PbSi<sub>5</sub>N<sub>8</sub> in Pm
functional: PET-MAD-S 1.6 (machine-learned potential)
lowest zone-center optical phonon frequency (negative if imaginary): 61.62 1/cm

Hg2STe in P3m1
functional: PBEsol
lowest zone-center optical phonon frequency (negative if imaginary): 16.46 1/cm

Ta3TiB4 in Pm-3m
functional: PET-OMat-S (machine-learned potential)
lowest zone-center optical phonon frequency (negative if imaginary): 134.4 1/cm

Cd2SeS in Pmn21, +1.5% biaxial strain in the (001) plane, other dimensions held
functional: PBE
lowest zone-center optical phonon frequency (negative if imaginary): 39.30 1/cm

InBPSb in R3m
functional: PBEsol
lowest zone-center optical phonon frequency (negative if imaginary): 63.13 1/cm

GeSSe in P3m1
functional: PBE+D3
lowest zone-center optical phonon frequency (negative if imaginary): 146.0 1/cm

PdNiSn8 in C222
functional: MACE-MPA-0 (machine-learned potential)
lowest zone-center optical phonon frequency (negative if imaginary): 41.35 1/cm

SiC<sub>2</sub> in P-3m1, biaxially strained by +1% in the (0001) plane
functional: Tersoff (force field)
lowest zone-center optical phonon frequency (negative if imaginary): 264.3 1/cm